Computed values

crystal	space group	theory	result
Ba2BiIr3O12	C2/m	r2SCAN	5p orbital population per Ba atom (occupied states) 5.9; occupied Ba 5p band center relative to the Fermi level -11.76 eV; 6s orbital population per Bi atom (occupied states) 1.6; occupied Bi 6s band center relative to the Fermi level -9.08 eV; 6p orbital population per Bi atom (occupied states) 1.2; occupied Bi 6p band center relative to the Fermi level -4.33 eV
C13H12MnN8	P-1	r2SCAN+rVV10	1s orbital population per H atom (occupied states) 0.7; occupied H 1s band center relative to the valence band maximum -6.70 eV
Ir2AuIn4	R-3m	r2SCAN	5d orbital population per Ir atom (occupied states) 8.2; occupied Ir 5d band center relative to the Fermi level -2.25 eV; 5d orbital population per Au atom (occupied states) 9.6; occupied Au 5d band center relative to the Fermi level -4.62 eV; 5s orbital population per In atom (occupied states) 1.2; occupied In 5s band center relative to the Fermi level -5.69 eV
ilinskite (NaCu5O2(SeO3)2Cl3)	-	r2SCAN+U	2p orbital population per O atom (occupied states) 5.0; occupied O 2p band center relative to the valence band maximum -3.45 eV
ScZrPdAu	Pmm2	r2SCAN	5d orbital population per Au atom (occupied states) 9.5; occupied Au 5d band center relative to the Fermi level -5.25 eV
La2Ni4InSb3	P-4m2	r2SCAN	5d orbital population per La atom (occupied states) 2.3; occupied La 5d band center relative to the Fermi level -2.55 eV; 4f orbital population per La atom (occupied states) 0.2; occupied La 4f band center relative to the Fermi level -1.72 eV; 3d orbital population per Ni atom (occupied states) 9.0; occupied Ni 3d band center relative to the Fermi level -1.78 eV
(H3O)LiSO4	Pna21	r2SCAN	1s orbital population per H atom (occupied states) 0.4; occupied H 1s band center relative to the valence band maximum -8.32 eV; 3p orbital population per S atom (occupied states) 1.2; occupied S 3p band center relative to the valence band maximum -5.73 eV; 2p orbital population per O atom (occupied states) 4.9; occupied O 2p band center relative to the valence band maximum -3.06 eV
Sr2Au4ZnGa3	P-4m2	r2SCAN	4p orbital population per Ga atom (occupied states) 2.7; occupied Ga 4p band center relative to the Fermi level -2.92 eV
Bi2SnS4	C2/m	r2SCAN+rVV10	3p orbital population per S atom (occupied states) 4.7; occupied S 3p band center relative to the valence band maximum -3.11 eV
CaNiCuGa2	I-4m2	r2SCAN	3d orbital population per Ni atom (occupied states) 8.9; occupied Ni 3d band center relative to the Fermi level -1.74 eV; 3d orbital population per Cu atom (occupied states) 9.7; occupied Cu 3d band center relative to the Fermi level -3.45 eV; 4s orbital population per Ga atom (occupied states) 1.4; occupied Ga 4s band center relative to the Fermi level -6.61 eV
TiFeRuSi	F-43m	r2SCAN	3p orbital population per Si atom (occupied states) 2.9; occupied Si 3p band center relative to the valence band maximum -4.63 eV
RbAgUTe3	Cmcm	r2SCAN+rVV10	4p orbital population per Rb atom (occupied states) 6.0; occupied Rb 4p band center relative to the valence band maximum -11.16 eV; 4d orbital population per Ag atom (occupied states) 9.8; occupied Ag 4d band center relative to the valence band maximum -4.19 eV; 6d orbital population per U atom (occupied states) 2.5; 5f orbital population per U atom (occupied states) 3.0
Pd7In2Ga2	P-1	r2SCAN	4d orbital population per Pd atom (occupied states) 9.3; occupied Pd 4d band center relative to the Fermi level -3.04 eV; 5s orbital population per In atom (occupied states) 1.1; occupied In 5s band center relative to the Fermi level -6.10 eV; 5p orbital population per In atom (occupied states) 1.9; occupied In 5p band center relative to the Fermi level -3.48 eV
Ba3TiNb4O15	Pc	r2SCAN	2p orbital population per O atom (occupied states) 5.0; occupied O 2p band center relative to the valence band maximum -2.28 eV
Sc4BiSbN	Cmcm	r2SCAN	3d orbital population per Sc atom (occupied states) 1.8; occupied Sc 3d band center relative to the Fermi level -2.48 eV; 6s orbital population per Bi atom (occupied states) 1.6; occupied Bi 6s band center relative to the Fermi level -11.97 eV; 6p orbital population per Bi atom (occupied states) 4.0; occupied Bi 6p band center relative to the Fermi level -3.45 eV
Mg8Rh2Ir	C2/m	r2SCAN	4d orbital population per Rh atom (occupied states) 9.0; occupied Rh 4d band center relative to the Fermi level -2.10 eV; 5d orbital population per Ir atom (occupied states) 8.7; occupied Ir 5d band center relative to the Fermi level -2.16 eV